{"compound": "BiY5", "space_group": "Cmmm", "method": "DFT (r2SCAN)", "G-modulus [GPa]": 22.9, "Young modulus [GPa]": 58.5, "Poisson's ratio": 0.28, "mass density [g/cm³]": 5.82, "inverse volume compressibility [GPa]": 44.5, "A^U": 1.3}
{"compound": "Ga2Pd8P", "space_group": "P4/mmm", "method": "DFT (r2SCAN)", "G-modulus [GPa]": 60.2, "Young modulus [GPa]": 162, "Poisson's ratio": 0.35, "mass density [g/cm³]": 10.5, "inverse volume compressibility [GPa]": 179, "A^U": 0.51}
{"compound": "C8H16Au2N8Pt", "space_group": "P-1", "method": "r2SCAN+rVV10", "G-modulus [GPa]": 7.9, "Young modulus [GPa]": 20.6, "Poisson's ratio": 0.30, "mass density [g/cm³]": 3.73, "inverse volume compressibility [GPa]": 16.6, "A^U": 2.8}
{"compound": "Pd5Sc6Ge", "space_group": "Immm", "method": "DFT (r2SCAN)", "G-modulus [GPa]": 35.2, "Young modulus [GPa]": 95.9, "Poisson's ratio": 0.36, "mass density [g/cm³]": 6.71, "inverse volume compressibility [GPa]": 116, "A^U": 0.21}
{"compound": "BaFeP2O8", "space_group": "C2/m", "method": "r2SCAN+U", "G-modulus [GPa]": 35.8, "Young modulus [GPa]": 89.3, "Poisson's ratio": 0.25, "mass density [g/cm³]": 3.93, "inverse volume compressibility [GPa]": 49.2, "A^U": 1.2}
{"compound": "In4PtRhSr2", "space_group": "Amm2", "method": "DFT (r2SCAN)", "G-modulus [GPa]": 28.8, "Young modulus [GPa]": 74.1, "Poisson's ratio": 0.29, "mass density [g/cm³]": 7.94, "inverse volume compressibility [GPa]": 54.3, "A^U": 0.94}
{"compound": "Ca3Zn2P4", "space_group": "C2/m", "method": "DFT (r2SCAN)", "G-modulus [GPa]": 41.3, "Young modulus [GPa]": 102, "Poisson's ratio": 0.24, "mass density [g/cm³]": 3.41, "inverse volume compressibility [GPa]": 65.2, "A^U": 0.34}
{"compound": "Bi2Au2Sb", "space_group": "R-3m", "method": "r2SCAN+rVV10", "G-modulus [GPa]": 17.2, "Young modulus [GPa]": 48.2, "Poisson's ratio": 0.40, "mass density [g/cm³]": 12.1, "inverse volume compressibility [GPa]": 81.0, "A^U": 16}
{"compound": "LaAu2GaAl", "space_group": "I-4m2", "method": "DFT (r2SCAN)", "G-modulus [GPa]": 32.4, "Young modulus [GPa]": 87.8, "Poisson's ratio": 0.36, "mass density [g/cm³]": 9.94, "inverse volume compressibility [GPa]": 101, "A^U": 1.0}
{"compound": "SrCaSn6", "space_group": "P4/mmm", "method": "DFT (r2SCAN)", "G-modulus [GPa]": 26.1, "Young modulus [GPa]": 66.2, "Poisson's ratio": 0.27, "mass density [g/cm³]": 6.33, "inverse volume compressibility [GPa]": 47.2, "A^U": 0.08}
{"compound": "CaPdPt2O6", "space_group": "Cmmm", "method": "DFT (r2SCAN)", "G-modulus [GPa]": 69.6, "Young modulus [GPa]": 187, "Poisson's ratio": 0.35, "mass density [g/cm³]": 8.89, "inverse volume compressibility [GPa]": 201, "A^U": 0.92}
{"compound": "Zr2MnSe4", "space_group": "C2/m", "method": "DFT (r2SCAN)", "G-modulus [GPa]": 38.4, "Young modulus [GPa]": 95.7, "Poisson's ratio": 0.25, "mass density [g/cm³]": 5.89, "inverse volume compressibility [GPa]": 62.8, "A^U": 0.31}
{"compound": "Mg2PtIrO8", "space_group": "Cmmm", "method": "DFT (r2SCAN)", "G-modulus [GPa]": 73.1, "Young modulus [GPa]": 190, "Poisson's ratio": 0.30, "mass density [g/cm³]": 7.16, "inverse volume compressibility [GPa]": 153, "A^U": 3.0}
{"compound": "SnGa2Sr8", "space_group": "C2/m", "method": "DFT (r2SCAN)", "G-modulus [GPa]": 11.8, "Young modulus [GPa]": 29.5, "Poisson's ratio": 0.25, "mass density [g/cm³]": 3.70, "inverse volume compressibility [GPa]": 18.8, "A^U": 1.7}
{"compound": "AuPd4Ba2Ge3", "space_group": "P-4m2", "method": "DFT (r2SCAN)", "G-modulus [GPa]": 19.2, "Young modulus [GPa]": 53.7, "Poisson's ratio": 0.40, "mass density [g/cm³]": 8.65, "inverse volume compressibility [GPa]": 86.6, "A^U": 0.99}
{"compound": "Mo3V2", "space_group": "R-3m", "method": "DFT (r2SCAN)", "G-modulus [GPa]": 91.1, "Young modulus [GPa]": 243, "Poisson's ratio": 0.33, "mass density [g/cm³]": 8.86, "inverse volume compressibility [GPa]": 243, "A^U": 0.67}
{"compound": "NbSe2", "space_group": "P6_3/mmc", "method": "r2SCAN+rVV10", "G-modulus [GPa]": 29.0, "Young modulus [GPa]": 71.4, "Poisson's ratio": 0.23, "mass density [g/cm³]": 6.30, "inverse volume compressibility [GPa]": 36.4, "A^U": 2.5, "measured": "NbSe2 (hexagonal, P63/mmc): density = 6.3 g/cm³ (298 K)"}
{"compound": "Sn3MnTe4", "space_group": "Cmmm", "method": "r2SCAN+rVV10", "G-modulus [GPa]": 28.2, "Young modulus [GPa]": 71.0, "Poisson's ratio": 0.26, "mass density [g/cm³]": 6.41, "inverse volume compressibility [GPa]": 49.0, "A^U": 1.9}
{"compound": "Sr2Sc2B4O11", "space_group": "P-1", "method": "DFT (r2SCAN)", "G-modulus [GPa]": 52.7, "Young modulus [GPa]": 137, "Poisson's ratio": 0.30, "mass density [g/cm³]": 3.65, "inverse volume compressibility [GPa]": 102, "A^U": 2.1}
{"compound": "CaLaPtZn", "space_group": "Amm2", "method": "DFT (r2SCAN)", "G-modulus [GPa]": 21.5, "Young modulus [GPa]": 57.4, "Poisson's ratio": 0.33, "mass density [g/cm³]": 7.20, "inverse volume compressibility [GPa]": 56.2, "A^U": 0.49}
{"compound": "ordered Hg0.5Zn0.5Te", "space_group": "Pmn2_1", "method": "r2SCAN+rVV10", "G-modulus [GPa]": 17.6, "Young modulus [GPa]": 46.9, "Poisson's ratio": 0.33, "mass density [g/cm³]": 6.93, "inverse volume compressibility [GPa]": 46.6, "A^U": 0.33}
{"compound": "Zn3FeTi4", "space_group": "P4/mmm", "method": "DFT (r2SCAN)", "G-modulus [GPa]": 59.4, "Young modulus [GPa]": 153, "Poisson's ratio": 0.29, "mass density [g/cm³]": 6.17, "inverse volume compressibility [GPa]": 121, "A^U": 1.9}
{"compound": "MgCoRhSn", "space_group": "F-43m", "method": "DFT (r2SCAN)", "G-modulus [GPa]": 70.8, "Young modulus [GPa]": 180, "Poisson's ratio": 0.27, "mass density [g/cm³]": 8.37, "inverse volume compressibility [GPa]": 134, "A^U": 0.66}
{"compound": "AgPdBa6", "space_group": "R-3", "method": "DFT (r2SCAN)", "G-modulus [GPa]": 6.2, "Young modulus [GPa]": 15.8, "Poisson's ratio": 0.28, "mass density [g/cm³]": 4.01, "inverse volume compressibility [GPa]": 12.1, "A^U": 0.48}